Simulation summary

C14 TaCo$_{2}$, (10$\bar{1}$0) face, d$_{slab}$ = 4.1 Å
functional: PET-OMat-S (machine-learned potential)
surface energy: 2.69 J/m²

PtPdSi$_{2}$ [Pmc2$_{1}$, #26]
functional: PET-OMAD-S (machine-learned potential)
remark: without LO-TO splitting
top optical phonon: 391 cm⁻¹